Calculated properties

NbSTe (F-43m)
functional: GGA-PBEsol
calculated band gap: 0.00 eV

orthorhombic Fe6MnGe6 (No. 71)
functional: GGA-PBEsol
formation energy: -0.16 eV/atom